{"formula": "Ta4RuCo7", "sg": "No. 10", "case": "+2.4% equibiaxial strain in (001)", "xc": "SevenNet-0 (machine-learned potential)", "ΔE vs. the undeformed cell [meV per atom]": 8.292, "half-trace of the in-plane stress tensor (compression negative) [GPa]": 4.168}
{"formula": "Co2Cu5Al", "sg": "No. 166", "case": "ε_[0001] = -0.75%, uniaxial", "xc": "PBEsol", "near-Fermi-level density of states (DOS, window half-width ≈ 0.2 eV) [states/eV per atom]": 0.635, "spin polarization P close to the Fermi level [%]": -44.93, "largest atomic spin magnetic moment [μ_B]": 1.565, "ΔE vs. the undeformed cell [meV per atom]": 0.560, "axial stress under uniaxial loading (tensile positive) [GPa]": -1.984}
{"formula": "WCo4", "sg": "No. 87", "xc": "HSE06", "net magnetic moment μ [μB per atom]": 1.13}
{"formula": "ScNbMnFe", "sg": "No. 131", "case": "+4.5% equibiaxial strain in (001)", "xc": "PBEsol", "near-Fermi-level density of states (DOS, window half-width ≈ 0.2 eV) [states/eV per atom]": 0.918, "spin polarization P close to the Fermi level [%]": -54.16, "largest atomic spin magnetic moment [μ_B]": 0.637, "ΔE vs. the undeformed cell [meV per atom]": 56.18, "half-trace of the in-plane stress tensor (compression negative) [GPa]": 13.32}
{"formula": "MnRhCoGe", "sg": "F-43m", "xc": "r2SCAN", "formation energy [eV atom⁻¹]": -0.43}
{"formula": "Pb2HgTe2Cl2", "sg": "No. 12", "xc": "HSE06", "remark": "doubtful: it relaxed to a cell whose proportions differ from the given one's by over 8%", "formation energy [eV atom⁻¹]": -0.60}
{"formula": "Fe3PtNi2", "sg": "No. 156", "xc": "r2SCAN", "calculated VBM–CBM gap [eV]": 0.00}
{"formula": "Cu6SnMoS8", "sg": "No. 216", "case": "P = 6 GPa", "xc": "r2SCAN", "orientationally averaged effective hole mass (harmonic average) [m_0]": 0.494}